{"formula": "HfN on 2.6 nm HfO2 and 0.4 nm SiO2, oxygen plane with 2 N", "xc": "PBEsol rigid separation", "ideal work of separation [J m-2]": 6.14}
{"formula": "TiN on 1.9 nm HfO2 and 0.7 nm SiO2, cap plane with 3 Zr, oxygen plane with 3 N, contact plane with 4 Ga", "xc": "PBEsol", "ideal work of separation [J m-2]": 5.18}